## intermetallic Mg6Rh2Ir (space group No. 164)
r2SCAN results
energy width ΔE of the hyperbolic window: 0.00 eV
⟨ε2^inter⟩ (800–2500 nm): 32

## Au5GeSb4 (space group I4/mmm)
r2SCAN results
energy width ΔE of the hyperbolic window: 0.00 eV
⟨ε2^inter⟩ (800–2500 nm): 31